Calculated properties

1. *CH₃NHCH → *CH₃NHC + *H over Ru(0001): r²SCAN+rVV10//rev-vdW-DF2 (remark: not checked against measurements) reaction energy (each species adsorbed separately) -0.75 eV
2. *CHCCHCHCC → *CCCHCHCC + *H over Mo(110): r²SCAN+rVV10//rev-vdW-DF2 (remark: not checked against measurements) reaction energy (each species adsorbed separately) 0.00 eV